Computed values

[DFT (r2SCAN)] La5AuGa4 (P4/mmm): imaginary part of the dielectric constant due to interband transitions at 3 eV = 9.3, imaginary part of the dielectric constant due to interband transitions at 5 eV = 6.9
[DFT (r2SCAN)] ScHf3Pt12 (P4/mmm): imaginary part of the dielectric constant due to interband transitions at 0.5 eV = 13, imaginary part of the dielectric constant due to interband transitions at 0.75 eV = 13, imaginary part of the dielectric constant due to interband transitions at 1 eV = 11, imaginary part of the dielectric constant due to interband transitions at 1.25 eV = 14, imaginary part of the dielectric constant due to interband transitions at 1.5 eV = 20, imaginary part of the dielectric constant due to interband transitions at 2 eV = 38